added fluorine atom in amorphous Ru80P20, in one cell, at the highest saddle of the easiest endless path, with nearby atoms Ru 2.09, Ru 2.16, Ru 2.19, Ru 2.24 Å away by r2SCAN meta-GGA (remark: a learned potential made the glass) -> atoms-in-molecules (AIM) net charge on the F atom -0.73 e, approximate partial volume of F 13.8 Å³, maximum host-atom displacement (Ru atom) 1.08 Å
pristine GaAs(110), F atom (bonded to W; one of 6 alike) of intact adsorbed WF6, surface concentration Γ = 0.74 nm⁻² by r2SCAN on r2SCAN+rVV10 geometries -> Bader effective charge of fluorine in the ground state -0.69 e, range of initial-state F 1s core-level shifts among like atoms (max − min) 0.42 eV
bare Al(111), F atom (in F3S, which has no bond to the surface; bonded to S; F-S 1.68 Å) of reacted SF6 (split into F3S (with no bond to the surface) and 3 × F (on Al)), coverage 0.91 per nm² by r2SCAN on r2SCAN+rVV10 geometries (remark: other products may be lower; a charge-transfer final state, so the main line may lie higher) -> Bader charge of F with the core hole (hole charge included) 0.02 e, core-hole-induced increase in the adsorbate's Bader electron count (overestimates CT) 0.90
pristine InAs(110), F atom (in F5W; bonded to W; F-W 1.89 Å) of the adsorbed product of the step WF6 → WF5* + F*, surface concentration Γ = 0.64 nm⁻² by r2SCAN on r2SCAN+rVV10 geometries (remark: the product may have lower forms; less sure, as electrons probably drifted into a level that the hole pulls down) -> Bader charge of F with the core hole (hole charge included) 0.04 e, core-hole-induced increase in the adsorbate's Bader electron count (overestimates CT) 0.66
clean Co(0001), F atom (bonded to W, and to 2 Co of the surface) of intact adsorbed WF6, surface concentration Γ = 1.19 nm⁻² by r2SCAN on r2SCAN+rVV10 geometries (remark: partly dissociated, with a bond stretched by over 18%) -> Bader effective charge of fluorine in the ground state -0.70 e, Bader charge of F with the core hole (hole charge included) -0.06 e, core-hole-induced increase in the adsorbate's Bader electron count (overestimates CT) 0.55
clean (-111) face of HfO2 in the monoclinic phase, F atom (in F5W; bonded to W, and to Hf of the surface; F-W 2.13 Å, F-surface Hf 2.17 Å) of the adsorbed product of the step WF6 → WF5* + F*, surface concentration Γ = 0.76 nm⁻² by r2SCAN on r2SCAN+rVV10 geometries (remark: the product may have lower forms) -> Bader effective charge of fluorine in the ground state -0.72 e, Bader charge of F with the core hole (hole charge included) -0.01 e, core-hole-induced increase in the adsorbate's Bader electron count (overestimates CT) 0.26
clean (0001)-oriented α-Al2O3 surface, F atom (in F4W; bonded to W; one of 2 alike) of the adsorbed product of the step WF5* → WF4* + F* (earlier: WF6 dissociates at its bond to F), surface concentration Γ = 0.73 nm⁻² by r2SCAN on r2SCAN+rVV10 geometries (remark: the product may have lower forms) -> Bader effective charge of fluorine in the ground state -0.58 e, range of initial-state F 1s core-level shifts among like atoms (max − min) 0.12 eV
bare wurtzite ZnO(10-10) surface, F atom (in FN; bonded to N) of reacted NF3 (split into FN (on O) and 2 × F (on Zn)), surface concentration Γ = 0.75 nm⁻² by r2SCAN on r2SCAN+rVV10 geometries (remark: other products may be lower; less sure, as electrons probably drifted into a level that the hole pulls down) -> Bader charge of F with the core hole (hole charge included) 0.15 e, core-hole-induced increase in the adsorbate's Bader electron count (overestimates CT) 0.53